Computed values

Within LDA+U, BaCl₂EuH₂ in Imma, No. 74 (remark: doubtful: it includes the strain energy of another functional's geometry) is found to have a formation energy referenced to the P4/nmm phases of EuHCl and BaHCl of 18.78 meV atom⁻¹.